{"compound": "hexagonal La2O3", "system": "oxygen-site fluorine adjacent to lanthanum-site silicon, charge +2, at a 6-fold site of O, Cs symmetry, local vibrational mode: the 2nd highest of 4", "method": "r2SCAN", "remark": "its lab check passed, but had no case like this", "isotope shift of the harmonic wavenumber (³⁰Si in place of ²⁸Si at the defect's Si) [cm-1]": -13.6, "isotope shift of the harmonic wavenumber (¹⁸O in place of ¹⁶O at an O 1.65 Å from the defect's Si) [cm-1]": -13.7}
{"compound": "HfO2", "space_group": "Pca21", "system": "oxygen-site carbon adjacent to oxygen-site nitrogen, charge +1, at a 4-fold site of O, C1 symmetry, local vibrational mode: the only one, mainly a stretch of N-C", "method": "r2SCAN", "remark": "its lab check passed, but had no case like this", "isotope shift of the harmonic wavenumber (¹⁵N in place of ¹⁴N at the defect's N) [cm-1]": -20.5, "isotope shift of the harmonic wavenumber (¹³C in place of ¹²C at the defect's C) [cm-1]": -28.3}